First-principles data

Y2B3C (space group Imm2) | DFT (r2SCAN) | avg. distance from C to its 3 NNs 1.808 Å